Computed values

adsorbed magnesium cluster of 3 atoms on single-layer MoSe2, lowest flat-lying form / r²SCAN+rVV10 / min. d(Mg–Mg), intracluster 3.10 Å / minimum distance to surface Se atoms 2.80 Å / q_B(cluster) 2.02 e / Hirshfeld net spin population N↑ − N↓ of the cluster 0.0 μB / energy to detach the cluster from the support with its shape held frozen (positive if bound) 1.74 eV
supported Mg_2 cluster on 1L SnS2 (1T polytype), lowest form found, including any reaction with the surface / r²SCAN+rVV10 (remark: it reacts with the surface, and a lower structure may well be missing) / min. d(Mg–Mg), intracluster 3.63 Å / minimum distance to surface S atoms 2.37 Å / q_B(cluster) 3.31 e / Hirshfeld net spin population N↑ − N↓ of the cluster 0.0 μB / energy to detach the cluster from the support with its shape held frozen (positive if bound) 4.97 eV
a 5-atom Mg cluster on bare GaAs(110), lowest heaped or upright form / r²SCAN+rVV10 / min. d(Mg–Mg), intracluster 2.95 Å / minimum distance to surface Ga atoms 2.67 Å / Hirshfeld net spin population N↑ − N↓ of the cluster 0.1 μB / energy to detach the cluster from the support with its shape held frozen (positive if bound) 5.70 eV
Mg_4 cluster on Si(100)-(2×1) with H on both dimer atoms, one apiece, lowest flat-lying form / r²SCAN+rVV10 / min. d(Mg–Mg), intracluster 2.94 Å / minimum distance to surface H atoms 2.33 Å / Hirshfeld net spin population N↑ − N↓ of the cluster 0.0 μB / energy to detach the cluster from the support with its shape held frozen (positive if bound) 2.17 eV